Simulation summary

| compound | space group | theory | E_VBM − E_VBM(opposite spin) [eV] | onset of opposite-spin states above the bottom of the conduction band [eV] |
|---|---|---|---|---|
| Tb2CuB8O16 | P2_1/c | r2SCAN+U | 0.10 | 2.75 |